DFT results

Q: What does r2SCAN on HSE06 geometries give for interstitial Ru in diamond cubic Si (Fd-3m) (charge +1, spin 1/2, about D2d symmetry)?
A: The summed spin population Σρ(Ru) is 0.53 electrons and the summed spin population Σρ(Si) is 0.47 electrons.